DFT results

Q: What does PBEsol give for Hf substituting for Ti (site 2 of 3) in ScTi5Co6 (C2/m) (1 in 10)?
A: The DOS within ~0.4 eV of EF is 1.023 states/eV per atom, the spin polarization near the Fermi level is 8.39 % and the largest on-site spin moment is 0.691 μ_B.

Q: What does r2SCAN+rVV10 give for a Cd-for-Zn substitution (next to 3 Hf, 8 Ni and 3 Zn) in HfNi3Zn2 (P-3m1) (1 in every 12 substituted)?
A: The DOS within ~0.4 eV of EF is 0.572 states/eV per atom.

Task: estimate the BLYP result for FeNi4Pd6Ru (C2/m).
Answer: DOS within ~0.4 eV of EF 1.260 states/eV per atom, spin polarization near the Fermi level -38.21 % and largest on-site spin moment 3.163 μ_B

Task: estimate the LDA result for a neutral Co vacancy (site 2 of 6) in Nb3MoCo8 (Cm) (36-atom cell).
Answer: DOS within ~0.4 eV of EF 1.455 states/eV per atom

Task: estimate the LDA result for Al2NbV (P4/mmm).
Answer: DOS within ~0.4 eV of EF 0.657 states/eV per atom

Task: estimate the AM05 result for Fe7Nb6 (R-3m).
Answer: DOS within ~0.4 eV of EF 1.218 states/eV per atom, spin polarization near the Fermi level -7.63 % and largest on-site spin moment 1.242 μ_B

Q: What does MN15-L give for Heusler Co2FeGe (Fm-3m)?
A: The DOS within ~0.4 eV of EF is 0.218 states/eV per atom, the spin polarization near the Fermi level is 27.39 % and the largest on-site spin moment is 3.166 μ_B.

Task: estimate the rVV10 result for neutral Li at an interstitial site in Co2Se3Ti (P21/m) (calculated in a cell of 24 atoms).
Answer: DOS within ~0.4 eV of EF 0.830 states/eV per atom, spin polarization near the Fermi level -17.12 %, total magnetic moment per cell 8.834 μ_B and largest on-site spin moment 1.303 μ_B

Q: What does r2SCAN+SOC give for a neutral Al-on-Hf antisite defect (next to 4 Al and 8 Hf) in AlHf6In (P4/mmm) (calculated in a cell of 32 atoms)?
A: The DOS within ~0.4 eV of EF is 0.829 states/eV per atom.

Task: estimate the BLYP result for a Sb-for-Si substitution (site 3 of 5) in CoNi3Si7V (Amm2) (1 in every 14 substituted).
Answer: DOS within ~0.4 eV of EF 0.449 states/eV per atom

Q: What does PBEsol give for a neutral W vacancy (next to 4 Mo and 4 W) in W4Mo3 (C2/m) (28-atom cell)?
A: The DOS within ~0.4 eV of EF is 0.551 states/eV per atom.

Q: What does HSE06 give for a Ga-for-Pt substitution in Cu2PtRh (P4/mmm) (1 in every 8 substituted)?
A: The DOS within ~0.4 eV of EF is 0.784 states/eV per atom.

Q: What does OFR2 give for an I-for-Br substitution (site 1 of 2) in BBr3Cl2Sc4 (P-1) (1 in every 9 substituted)?
A: The DOS within ~0.4 eV of EF is 0.395 states/eV per atom.

Q: What does r2SCAN+rVV10 give for Fe substituting for Co (site 4 of 8) in Co4NiCu (P3m1) (12.5% Fe)?
A: The DOS within ~0.4 eV of EF is 0.744 states/eV per atom, the spin polarization near the Fermi level is -63.78 %, the total magnetic moment per cell is 16.36 μ_B and the largest on-site spin moment is 2.788 μ_B.

Q: What does r2SCAN give for a neutral Al-on-Nb antisite defect in Al4Nb2Y (I4/mmm) (calculated in a cell of 28 atoms) (remark: doubtful: the average over energy may be far from the value at the Fermi level itself, and can even change the other way)?
A: The DOS within ~0.4 eV of EF is 0.540 states/eV per atom.

Task: estimate the PBEsol result for an Al-for-Ni substitution in Ag3LaNi2 (P6/mmm) (1 in every 12 substituted).
Answer: DOS within ~0.4 eV of EF 0.564 states/eV per atom